compound  space group  system  functional  result
tetragonal NNbRu  P4/nmm, no. 129  -  DFT-r2SCAN  electronic density of states near the Fermi level (within about 0.2 eV) 0.735 states/eV per atom; direction-averaged Drude plasma frequency 4.081 eV; ab-plane unscreened plasma frequency 4.667 eV; free-carrier plasma energy in the c direction 2.532 eV; mean ρ<sub>0</sub> × λ over crystal directions 12.67 10⁻¹⁶ Ω m²; ρ<sub>0λ</sub> within the basal plane 9.884 10⁻¹⁶ Ω m²
L12 Ir<sub>3</sub>Zr  Pm-3m, no. 221  -  DFT-PBEsol  electronic density of states near the Fermi level (within about 0.2 eV) 0.687 states/eV per atom; mean magnitude of the group velocity on the Fermi surface 5.194 10⁵ m/s; VRH shear modulus G 166.7 GPa; Hill-averaged Young's modulus 422.1 GPa; elastic stiffness constant C<sub>11</sub> 446.9 GPa; elastic stiffness constant C<sub>12</sub> 227.1 GPa
C15 Zn<sub>2</sub>Zr  Fd-3m, no. 227  -  DFT-PBEsol  electronic density of states near the Fermi level (within about 0.2 eV) 1.234 states/eV per atom; direction-averaged Drude plasma frequency 4.048 eV; mean ρ<sub>0</sub> × λ over crystal directions 9.692 10⁻¹⁶ Ω m²
purple plague (Al<sub>2</sub>Au)  -  at 2.5 GPa  LDA (VWN)  electronic density of states near the Fermi level (within about 0.2 eV) 0.301 states/eV per atom; mean magnitude of the group velocity on the Fermi surface 10.88 10⁵ m/s